Computed values

Within r²SCAN + T-matrix and Boltzmann transport, a Mn-on-Si substitution in β-Si3N4 [#176] (charge -2, 5 unpaired electrons, no free-carrier scattering, averaged over directions) (remark: this method missed its lab check on dopants that give free carriers; the defect's scattering is probably a little low; leaves out scattering by the defect's spin or reorientation; may not be converged in the phonon mesh; rough, as it's largely extrapolated to long waves; this method makes the pure crystal's conductivity far too high) is found to have a κph (T = 300 K, n_def = 1 × 10²¹ cm⁻³) of 28.4 W/(m K).

The reaction SiCl3* + H* → SiCl2* + HCl(g) (elimination from an adsorbed fragment; the group's Cl leaves with the other site's H, and its Si atom bonds to that site) at two bonded surface atoms (Si-SiCl3 and Si-H) on otherwise H-passivated Si(110) surface (1.25 nm² cell) was studied in r²SCAN+rVV10, where its zero-point correction to the activation barrier equals -0.12 eV and its zero-point correction to the reaction energy (to the separated products) equals -0.07 eV.

Al(CH3CH(CH2)CH3)2F* dissociation to Al(CH3CH(CH2)CH3)F* + CH3CH(CH2)CH3* on the Al/Co termination of CoAl(110) was studied in harmonic transition-state theory on rev-vdW-DF2 (remark: this method missed its lab check on barriers; an earlier saddle may be higher; no saddle was found on the path), where its log10 k_fwd (s⁻¹) at 200 °C equals 13.0, its log10 k_fwd (s⁻¹) at 300 °C equals 13.1, its log10 k_fwd (s⁻¹) at 400 °C equals 13.1, its log10 kb (s⁻¹ per site, unit coverages) at 300 °C equals 8.7 and its log10 of the reactive sticking probability at 300 °C equals 0.0.

SiCl2/α-cristobalite SiO2(101), surface groups: 2.4 OSiMe3 nm⁻² + 2.4 OH nm⁻² (coverage 0.61 per nm², intact) was studied in r²SCAN+rVV10 (remark: distant slab atoms move, so it may depend on the cell's size; one of several forms of this termination; at best metastable, as a reacted form is lower in r2SCAN+rVV10), where its closest bonding distance of adsorbate Si to surface O equals 2.03 Å, its shortest donor-H-to-acceptor distance in O-H···Cl hydrogen bonds from the surface equals 2.50 Å and its largest Si-Cl bond length change, adsorbed minus free molecule equals 0.076 Å.

Within r²SCAN, a Ga atom (bonded to 4 O; 2.55 Å from the defect) at interstitial H (charge -1; as a hydroxyl; nearest metals Zn at 2.4 Å, Ga at 2.4 Å, Ga at 2.5 Å, In at 2.7 Å and Zn at 2.7 Å) in melt-quenched amorphous InGaZnO4 (quench rate 270 K/ps) (remark: not checked against measurements; a learned potential made the glass; the structure isn't a minimum in HSE06; it may ionize in a larger cell; metals trap two of the electrons, and in HSE06 such forms are almost never as stable as charge +1; without the cell's charged background, about 0.2 eV higher per unit of positive charge; with the core hole its sign may differ) is found to have a Ga 1s binding energy shift in the initial-state approximation, relative to the Ga mean in the pristine film of -0.24 eV and an initial-state ΔBE(Ga 1s) vs. the same atom without the defect of -0.10 eV.

Within rev-vdW-DF2//r²SCAN+rVV10, the reaction Al* + 3 F* + 2 HCl(g) → AlFCl2(g) + 2 HF(g) at the added Al atom (originally bonded to 5 F) on α-AlF3(01-12) with a single AlF3 ad-unit (1.92 nm² cell) (remark: r2SCAN+rVV10 missed its lab check on which materials etch) is found to have a ΔE_rxn per atom removed (overall reaction) of 3.33 eV.

polar orthorhombic (Pca21) ZrO2 with Ce on 6.25% of the cation sites ((001) film at -1% biaxial strain, one quasi-random Zr30Ce2O64 cell, lowest unconstrained path found for polarization reversal in 32 formula units) was studied in HSE06 on r²SCAN+rVV10 geometries, where its theoretical electronic band gap (at the transition state) equals 4.13 eV.

Within r²SCAN, a pair made of a F-on-O substitution and an interstitial H atom in baddeleyite (ZrO2) (in its lowest form at each charge) (remark: the pair may not be bound; not checked against measurements) is found to have an algebraically smallest eigenvalue of Pij, the elastic dipole tensor, in the +2 charge state with EF at the valence-band edge (positive if the crystal expands) of -5.1 eV, a second-largest principal value of the elastic dipole tensor Pij at q = +2 with the Fermi level at the valence band edge (positive sign for expansion) of 1.4 eV and a most positive principal value of the elastic dipole tensor for charge state +2, Fermi level pinned at the VBM (positive for an expansive defect) of 8.6 eV.

Within rev-vdW-DF2, SiH4(ads) → SiH3(ads) + H(ads) on Mo(110) at a Br precoverage of 3.6 nm⁻² (1.12 nm² cell) (remark: this method missed its lab check on clean surfaces' barriers) is found to have a transition-state energy referenced to the vapor-phase reactant of -2.14 eV.

Within ωB97M-V//ωB97X-D3(BJ), the gas-phase dissociative electron attachment e⁻ + InMe2(SiCl3) → InMe(SiCl3)⁻ + CH3 (remark: not checked against measurements) is found to have a thermodynamic threshold energy at 0 K of 0.23 eV.

Within ωB97M-V//ωB97X-D3(BJ), gas-phase fragmentation of the FeBr2(CO)4⁻ anion to FeBr(CO)4⁻ and atomic bromine (remark: not checked against measurements; far from the other functionals; the double hybrid and the other functionals disagree) is found to have a ΔE of dissociation at 0 K of 2.10 eV.

the gas-phase dissociation Nb(NtBu)H2⁻ → NbH2 + NtBu⁻ was studied in ωB97M-V//ωB97X-D3(BJ) (remark: not checked against measurements; unsure, as CCSD(T) disagrees), where its ΔE of dissociation at 0 K equals 6.38 eV.

Si on B's site at the coherent twin boundary on (111) in BAs [#216] (a rotation twin, charge +1) was studied in r²SCAN (VASP) (remark: not checked against measurements; uncertain by about 0.005 eV from the potential step across the fault), where its dopant segregation energy at the site closest to the fault plane, taken from the side of the polar fault with the lower dopant energy, negative values meaning segregation is favored equals -0.059 eV.

Within harmonic transition-state theory on RPBE//rev-vdW-DF2, CH3CH2CH2* ⟶ CH3CH2CH* + H* at the Al-terminated (110) facet of γ-phase TiAl is found to have a log10 k_fwd (s⁻¹) at 200 °C of 0.7, a log10 k_fwd (s⁻¹) at 300 °C of 2.7, a log10 k_fwd (s⁻¹) at 400 °C of 4.1 and a log10 kb (s⁻¹ per site, unit coverages) at 300 °C of 2.7.

the gas-phase reaction RhCp(cod) + NH3 → Rh(NH2)(cod) + CpH (cod: 1,5-cyclooctadiene) was studied in transition-state theory on PBE0-D3(BJ) (remark: not checked against measurements; the saddle lies below the separated products; the barrier from the reactants' complex may be much higher), where its log10 of the pseudo-first-order rate constant in s⁻¹ at 100 Pa of co-reactant and 200 °C equals -14.2, its log10 of the pseudo-first-order rate constant in s⁻¹ at 100 Pa of co-reactant and 300 °C equals -11.3 and its log10 of the pseudo-first-order rate constant in s⁻¹ at 100 Pa of co-reactant and 400 °C equals -9.3.

gaseous Ge(GeH3)Cl3 (name: trichloro(germyl)germane) was studied in B2GP-PLYP-D3(BJ)//ωB97X-D3(BJ) (remark: not checked against measurements), where its first adiabatic ionization energy equals 9.80 eV, its EA_v equals 0.19 eV, its electron affinity (adiabatic) equals 1.40 eV and its vertical detachment energy of the anion equals 3.21 eV.